- LaYFe₂Si₂ [P4/nmm]: DFT-r2SCAN crystal density 5.64 g cm⁻³, ΔE vs. competing phases 70 meV per atom, cohesive energy 4.96 eV atom⁻¹, density of states at the Fermi level 0.79 per eV per atom
- CoNi₂Cu₂ [R3̄m]: DFT-PBEsol crystal density 9.39 g cm⁻³, ΔE vs. competing phases 23 meV per atom, density of states at the Fermi level 1.02 per eV per atom
- Pt2GaB2 [P21]: DFT-r2SCAN crystal density 12.98 g cm⁻³, ΔE vs. competing phases 99 meV per atom, cohesive energy 5.59 eV atom⁻¹, density of states at the Fermi level 0.19 per eV per atom